Task: estimate the PBEsol result for Sn3Lu5 [P63/mcm].
Answer: density of electronic states g(E) within roughly 0.4 eV on either side of the Fermi level 0.553 states/eV per atom

Task: estimate the LDA result for BiAg3Te4 [C2/m].
Answer: density of electronic states g(E) within roughly 0.4 eV on either side of the Fermi level 0.424 states/eV per atom

Task: estimate the r2SCAN result for Ge on the Si site (GeSi) in Al3MnSc3Si2 [P31m] (1 out of 6) (remark: not the ground state; doubtful: the cells may differ in a second way, such as a distortion that only some of them made, so their differences needn't come from the stated change).
Answer: density of electronic states g(E) within roughly 0.4 eV on either side of the Fermi level 0.423 states/eV per atom, spin polarisation near the Fermi level -28.45 % and highest spin magnetic moment among all atomic sites 2.527 Bohr magnetons

Q: What does HSE06 give for a neutral Ag-on-Ir antisite in IrAg2Zn5 [C2/m] (32-atom cell)?
A: The density of electronic states g(E) within roughly 0.4 eV on either side of the Fermi level is 0.243 states/eV per atom.

Task: estimate the r2SCAN result for Cu on the Pd site (CuPd) (next to 8 Pd and 4 W) in Pd7W [I4/mmm] (3.57% Cu doping).
Answer: density of electronic states g(E) within roughly 0.4 eV on either side of the Fermi level 0.769 states/eV per atom

Task: estimate the r2SCAN+rVV10 result for Fe substituting for Ir in Ir3Sn7 [Im-3m] (1 in 12).
Answer: density of electronic states g(E) within roughly 0.4 eV on either side of the Fermi level 0.220 states/eV per atom

Q: What does PBEsol give for Mn on the Nb site (MnNb) in Ru3NbTa2 [P4/mmm] (1 out of 4)?
A: The density of electronic states g(E) within roughly 0.4 eV on either side of the Fermi level is 0.903 states/eV per atom, the spin polarisation near the Fermi level is -3.48 %, the M_tot per cell is 4.386 Bohr magnetons and the highest spin magnetic moment among all atomic sites is 3.582 Bohr magnetons.

Q: What does HSE12s give for O substituting for C in Zr3CN2 [P-6m2] (1 in 6)?
A: The density of electronic states g(E) within roughly 0.4 eV on either side of the Fermi level is 0.221 states/eV per atom.